1. ScGa2AlO6 in #146: GGA-PBEsol low-frequency dielectric constant 15.8
2. Ir2NiSi6 in #139: r²SCAN N(E) within ~0.2 eV of E_F 0.249 states/eV per atom